Computed values

With DFT (r2SCAN), we obtain for a disordered solid solution of VxNb1−xPt2 (x = 0.5) in Immm, orthorhombic an average NN distance d(V–V) of 2.64 Å, a mean V–Nb NN distance of 2.78 Å, a mean V–Pt NN distance of 2.77 Å, an average NN distance d(Nb–Nb) of 2.92 Å and a mean Nb–Pt NN distance of 2.78 Å. With hybrid DFT (HSE06), we obtain for the P_C-Cl_C complex in 4H-SiC (remark: shallow levels aren't counted) a lowest stable net charge of -1 e.